DFT results

Within r²SCAN+U, NiPtSbO6 (space group P42nm) is found to have an average net Bader charge per Ni atom of 1.45 e, an average net Bader charge per Pt atom of 1.87 e, an average net Bader charge per Sb atom of 3.04 e and an average net Bader charge per O atom of -1.06 e.